Computed values

Crystal & Space group & Theory & Remark & Energy of mixing from Cd8SSeTe6 and Hg8SSeTe6 in the Pmm2 structure [meV/atom] \\
\hline
Cd2Hg6SSeTe6 & Pm & PBE & - & 2.671 \\
Cd4Hg4SSeTe6 & Pmm2 & HSEsol & doubtful: it includes the strain energy of another functional's geometry & 4.921 \\